DFT results

Task: estimate the DFT (r2SCAN) result for LaSrF$_{5}$ (C2/c, no. 15) (remark: doubtful).
Answer: directional harmonic mean hole mass ⟨1/m$_{h}$*⟩⁻¹ 2.508 m_0